{"formula": "niobium vanadium germanide (Nb3V2Ge)", "sg": "P1", "xc": "r2SCAN", "ρ [g cm⁻³]": 7.86, "decomposition energy (negative if stable) [meV/atom]": 63, "cohesion energy [eV per atom]": 5.64, "DOS at the Fermi level [per eV per atom]": 0.78}
{"formula": "indium selenide (InSe)", "sg": "C2/c", "experiment": "InSe (phase not stated): density = 5.55 g/cm³", "xc": "r2SCAN+rVV10", "ρ [g cm⁻³]": 5.47, "cohesion energy [eV per atom]": 3.20}
{"formula": "Hf3V8Mn", "sg": "P-4m2", "xc": "PBEsol", "ρ [g cm⁻³]": 9.22, "decomposition energy (negative if stable) [meV/atom]": 146, "DOS at the Fermi level [per eV per atom]": 1.68}
{"formula": "silver gallium tin oxide (AgGaSnO2)", "sg": "P1", "xc": "r2SCAN+rVV10", "ρ [g cm⁻³]": 7.60, "decomposition energy (negative if stable) [meV/atom]": 63, "cohesion energy [eV per atom]": 4.38, "DOS at the Fermi level [per eV per atom]": 0.11}
{"formula": "chromium tungsten fluoride (CrWF7)", "sg": "C2221", "xc": "r2SCAN+U+rVV10", "ρ [g cm⁻³]": 5.69, "decomposition energy (negative if stable) [meV/atom]": 41}
{"formula": "neptunium palladium antimonide (NpPd2Sb)", "sg": "P21/m", "xc": "r2SCAN+rVV10", "ρ [g cm⁻³]": 11.68, "decomposition energy (negative if stable) [meV/atom]": 52, "cohesion energy [eV per atom]": 4.88, "DOS at the Fermi level [per eV per atom]": 0.27}
{"formula": "Ni3HfO5", "sg": "Pc", "xc": "r2SCAN+U", "ρ [g cm⁻³]": 7.72, "decomposition energy (negative if stable) [meV/atom]": 39}
{"formula": "magnesium palladium telluride (MgPdTe)", "sg": "F-43m", "xc": "r2SCAN", "ρ [g cm⁻³]": 6.67, "cohesion energy [eV per atom]": 3.44, "DOS at the Fermi level [per eV per atom]": 0.032}
{"formula": "Ni5SiB2", "sg": "I4/mcm", "xc": "r2SCAN", "ρ [g cm⁻³]": 7.65, "cohesion energy [eV per atom]": 5.40, "DOS at the Fermi level [per eV per atom]": 0.449}
{"formula": "bismuth iridium oxide (Bi2IrO7)", "sg": "C2/c", "xc": "r2SCAN+rVV10", "ρ [g cm⁻³]": 9.64, "decomposition energy (negative if stable) [meV/atom]": 162, "cohesion energy [eV per atom]": 4.12, "DOS at the Fermi level [per eV per atom]": 0.13}
{"formula": "Tm2S3", "sg": "C2/m", "experiment": "Tm2S3 (phase not stated): density = 6.27 g/cm³ (pycnometry)", "xc": "r2SCAN", "ρ [g cm⁻³]": 5.90, "decomposition energy (negative if stable) [meV/atom]": 49}
{"formula": "Ga2SbAs3", "sg": "P3m1", "xc": "r2SCAN+rVV10", "ρ [g cm⁻³]": 5.72, "decomposition energy (negative if stable) [meV/atom]": 42, "cohesion energy [eV per atom]": 3.26, "DOS at the Fermi level [per eV per atom]": 0.04}